DFT results

cubic titanium monofluoride in No. 225, under 10 GPa pressure by DFT (PBEsol) (remark: doubtful: it includes the strain energy of another functional's geometry) => enthalpy difference with respect to the P42/mmc structure 432.4 meV atom⁻¹